DFT results

With rSCAN, we obtain for triclinic Ir2RhSe8 in P-1 (remark: doubtful: it includes the strain energy of another functional's geometry) a formation energy of -0.39 eV/atom.